[r2SCAN+SOC] In5AsSb4 (space group R3m, no. 160): heat of formation = -0.3 eV atom⁻¹
[r2SCAN+rVV10] Ni2Si (space group Fm-3m, no. 225): heat of formation = -0.4 eV atom⁻¹ [experiment: Ni2Si (anti-PbCl2 type, low-temperature form, Pnma): formation enthalpy = -132 kJ/mol (298 K)]
[GGA-PBEsol] Zr3MoW2Si3 (space group Amm2, no. 38): density of states within about 0.2 eV of the Fermi energy = 0.998 states/eV per atom, GH = 96.60 GPa, VRH Young's modulus = 249.1 GPa, Hill-averaged Poisson ratio = 0.289, aggregate compressional wave velocity VP = 5.946 km/s, polycrystalline shear wave velocity = 3.237 km/s
[HSE] Mg2La2Pd (space group I4/mmm, no. 139), +3% biaxial strain in the (001) plane, other dimensions held: lowest zone-center optical phonon frequency (negative if imaginary) = 43.92 cm⁻¹
[GGA-PBEsol] ScNbGa (space group P4/nmm, no. 129) (remark: without LO-TO splitting): highest-frequency Γ mode without LO–TO splitting = 265 cm⁻¹
[vdW-DF-C09] KOsF6 (space group R-3m, no. 166) (remark: without LO-TO splitting): highest-frequency Γ mode without LO–TO splitting = 667 cm⁻¹
[GGA-PBEsol] Zn3PI3 (space group Pm, no. 6) (remark: without LO-TO splitting): highest-frequency Γ mode without LO–TO splitting = 383 cm⁻¹
[LDA] Mg2ScAl (space group P4/mmm): V/N = 20 Å³/atom
[GGA-PBEsol] BAl5N4P2 (space group P3m1, no. 156): density of states within about 0.4 eV of the Fermi energy = 0.095 states/eV per atom
[r²SCAN] TaW2MoSi8 (space group Pmmm): electron-phonon resistivity at 300 K = 24 μΩ cm
[rSCAN] L12 TaIr3 (space group Pm-3m, no. 221), at 8 GPa: density of states within about 0.2 eV of the Fermi energy = 0.308 states/eV per atom, mean Fermi speed = 6.794 10⁵ m/s
[PET-MAD-S 1.6 (machine-learned potential)] CaP (space group P-62m): V/N = 24 Å³/atom
[HSE] Na2Hg2TeSe (space group C2/m, no. 12) (remark: doubtful: it relaxed to a cell whose proportions differ from the given one's by over 8%): calculated direct band gap = 1.950 eV
[HSE] B3AlP2Sb2 (space group P3m1, no. 156): lowest zone-center optical phonon frequency (negative if imaginary) = 78.71 cm⁻¹
[r²SCAN] CaCuF6 (space group R-3, no. 148), -1.6% biaxial strain in the (0001) plane: V/N = 13 Å³/atom
[GGA-PBEsol] SrMgZnGa2 (space group I-4m2, no. 119), at 4 GPa: lowest zone-center optical phonon frequency (negative if imaginary) = 98.79 cm⁻¹
[M06-2X] TiSi2C3 (space group P3m1, no. 156), at 10 GPa: calculated bandgap energy = 3.8 eV
[GGA-PBEsol] ScGe2SbSe2S3 (space group Cm, no. 8) (remark: doubtful: the cell and its end members may not have kept one structure): formation energy referenced to the Cm phases of ScGe2SbSe5 and ScGe2SbS5 = 7.021 meV per atom
[PET-OMat-S (machine-learned potential)] MgBi2O6 (space group P4_2/mnm, no. 136): V/N = 13 Å³/atom
[PET-MAD-S 1.6 (machine-learned potential)] NiCuIn4 (space group P4/mmm), at 6 GPa: lowest zone-center optical phonon frequency (negative if imaginary) = 82.60 cm⁻¹
[MS-PBEl] Ba4AsTe2I (space group I4/mmm, no. 139): electron effective mass = 0.39 mₑ
[OFR2] Mg4Zn3O7 (space group I4/mmm, no. 139): direction-averaged hole mass mh (harmonic mean) = 0.847 mₑ
[PET-MAD-S 1.6 (machine-learned potential)] W8Hg (space group I4/mmm), on the lattice of Ta8Hg (remark: without LO-TO splitting): highest-frequency Γ mode without LO–TO splitting = 207 cm⁻¹
[LDA] ZnGeS2 (space group P3m1, no. 156): direction-averaged hole mass mh (harmonic mean) = 0.700 mₑ
[MACE-MPA-0 (machine-learned potential)] Ti3Ru (space group Cmcm, no. 63): heat of formation = -0.3 eV atom⁻¹
[r²SCAN] Na3AuO (space group Pm-3m, no. 221), +2% biaxial strain in the (001) plane: strain energy per atom = 3.651 meV per atom, average in-plane stress (tensile positive) = 1.501 GPa
[GGA-PBEsol] SrMg2N2 (space group P-3m1, no. 164), +1% biaxial strain in the (0001) plane: lowest zone-center optical phonon frequency (negative if imaginary) = 136.3 cm⁻¹, lattice thermal conductivity at 300 K, averaged over x, y and z = 9.030 W/(m K), phonon thermal conductivity κph in the plane normal to c at 300 K = 9.921 W/(m K), κL,c(300 K) = 7.248 W/(m K), Tr(κL)/3 at 300 K with zero isotopic mass variance = 9.158 W/(m K)
[GGA-PBEsol] PbScO2F (space group P21/m): electron effective mass = 0.81 mₑ
[LC-ωPBE] AlBP2 (space group P3m1, no. 156), at 5 GPa (remark: doubtful: the step to a band edge, which was taken from another method's bands, may not hold here): calculated bandgap energy = 5.5 eV
[TM] InBSb2 (space group P-4m2), -1.6% uniaxial strain along [001]: V/N = 25 Å³/atom
[r2SCAN+rVV10] Ti4NiCu (space group P4/mmm): density of states within about 0.2 eV of the Fermi energy = 0.626 states/eV per atom
[GGA-PBEsol] Hf6Mo2WPd3 (space group Cmmm, no. 65) (remark: doubtful: it relaxed to a cell whose proportions differ from the given one's by over 8%): incompressibility = 171 GPa